formula, symmetry, method, result
Mg₃SnGe₅P₆, "Cm, monoclinic", PET-OMat-S (machine-learned potential), K0 47 GPa
Al₄SiGeS₁₀, "P1, triclinic", DFT-PBEsol, ΔEf -0.76 eV/atom